Calculated properties

amorphous In-Zn oxide (In:Zn = 1:3), O atom (of a hydroxyl; neighbours Zn at 2.01 Å (which has 4 O), Zn at 2.01 Å (5 O), Zn at 2.04 Å (4 O); H at 0.971 Å; 0.97 Å from the defect) at interstitial H (charge +1; as a hydroxyl; nearest metals Zn at 2.2 Å, Zn at 2.3 Å, Zn at 2.5 Å, Zn at 2.7 Å and Zn at 2.7 Å)
functional: r2SCAN with a full core hole
remark: such values missed their lab check; a learned potential made the glass
shift of the onset of the O K-edge absorption (relative to the same atom without the defect): 1.68 eV
shift of the centroid of the O K-edge absorption (relative to the same atom without the defect): 0.80 eV

amorphous In2O3 (a-In2O3), O atom (neighbours In at 2.15 Å (which has 5 O), In at 2.16 Å (6 O), In at 2.18 Å (6 O), In at 2.42 Å (5 O); 2.75 Å from the defect) at an O vacancy (charge 0; the missing O was bonded to 4 In; nearest metals In at 1.8 Å, In at 1.9 Å, In at 2.2 Å, In at 2.9 Å and In at 3.5 Å)
functional: r2SCAN with half a core hole
remark: such values missed their lab check; a learned potential made the glass; it may ionize in a larger cell
shift of the onset of the O K-edge absorption (relative to the same atom without the defect): -0.51 eV
shift of the centroid of the O K-edge absorption (relative to the same atom without the defect): -0.12 eV

amorphous Ga-Zn oxide (Ga:Zn = 1:5), O atom (neighbours Zn at 1.83 Å (which has 4 O), Zn at 1.86 Å (4 O), Zn at 1.91 Å (4 O); 2.74 Å from the defect) at an O vacancy (charge +2; the missing O was bonded to 1 Ga and 2 Zn; nearest metals Ga at 2.4 Å, Zn at 2.7 Å, Zn at 2.7 Å, Zn at 2.7 Å and Zn at 2.8 Å)
functional: r2SCAN with half a core hole
remark: such values missed their lab check; a learned potential made the glass
shift of the onset of the O K-edge absorption (relative to the same atom without the defect): -0.24 eV
shift of the centroid of the O K-edge absorption (relative to the same atom without the defect): 0.13 eV

amorphous In-Zn oxide (In:Zn = 5:1), O atom (neighbours In at 2.11 Å (which has 5 O), In at 2.12 Å (5 O), In at 2.23 Å (6 O), In at 2.27 Å (6 O); 3.8 Å from the defect) at an O vacancy (charge +2; the missing O was bonded to 3 In; nearest metals In at 1.9 Å, In at 2.1 Å, In at 3.0 Å, In at 3.6 Å and In at 3.7 Å)
functional: r2SCAN with half a core hole
remark: such values missed their lab check; a learned potential made the glass; includes a lasting rearrangement of the glass
shift of the onset of the O K-edge absorption (relative to the same atom without the defect): -0.16 eV
shift of the centroid of the O K-edge absorption (relative to the same atom without the defect): 0.57 eV